First-principles data

With WC, we obtain for a neutral vacancy on the Ca sublattice in CaCuP (P6_3/mmc, #194) (24-atom host supercell, chemical potentials taken from the elemental phases) (remark: doubtful: it includes the strain energy of another functional's geometry) a ΔEf of 4.11 eV.

Calculations on a neutral vacancy on the Se sublattice (site 2 of 4) in NbMoS2Se2 (P3m1, #156) (36-atom host supercell, chemical potentials taken from the elemental phases) with PET-OMAD-S (machine-learned potential) (remark: doubtful: it includes the strain energy of another functional's geometry) yield a ΔEf of 3.13 eV.

With r2SCAN, we obtain for a neutral Mo-on-P antisite defect (site 4 of 5) in TaWMo3P5 (P3m1, #156) (30-atom host supercell, chemical potentials taken from the elemental phases) (remark: doubtful: it includes the strain energy of another functional's geometry) a ΔEf of 5.09 eV.

Calculations on a neutral vacancy on the Ni sublattice (next to 2 Co and 10 Ni) in CoNi3 (Cmmm, #65) (32-atom host supercell, Co-rich regime) with PBEsol yield a ΔEf of 1.72 eV.

With PBE+D3(BJ), we obtain for a neutral Ge-on-Si antisite in Mg2GeSiN4 (P21) (32-atom cell, from the pure elements) (remark: doubtful: it includes the strain energy of another functional's geometry) a ΔEf of 2.85 eV.

Calculations on a neutral vacancy on the Al sublattice in Al3GaSb4 (P-43m, #215) (32-atom host supercell, chemical potentials taken from the elemental phases) with SevenNet-l3i5 (machine-learned potential) yield a ΔEf of 1.18 eV.

With SevenNet-0 (machine-learned potential), we obtain for a neutral Ge-on-Si antisite defect (site 1 of 2) in GeSi3O8 (Cmmm, #65) (24-atom host supercell, chemical potentials taken from the elemental phases) a ΔEf of 3.23 eV.

Calculations on a neutral Cs vacancy in CsPbBr3 (I4/mcm) (30-atom cell, from the pure elements) with PBE (remark: doubtful) yield a ΔEf of 4.15 eV.

Calculations on a neutral vacancy on the Ag sublattice in CaAg2P2 (I4/mmm, #139) (25-atom host supercell, chemical potentials taken from the elemental phases) with PET-MAD-S 1.6 (machine-learned potential) yield a ΔEf of -0.23 eV.

Calculations on a neutral N interstitial in Pt (27-atom host supercell, chemical potentials taken from the elemental phases) with RPBE (remark: doubtful: it includes the strain energy of another functional's geometry) yield a ΔEf of 3.05 eV.

With LDA, we obtain for a neutral Se interstitial in MoSSe (P-6m2) (36-atom cell, from the pure elements) (remark: doubtful: it includes the strain energy of another functional's geometry) a ΔEf of 2.09 eV.

Calculations on a neutral H interstitial in MgZnO2 (R-3m) (28-atom cell, from the pure elements) with PW91 yield a ΔEf of 2.70 eV.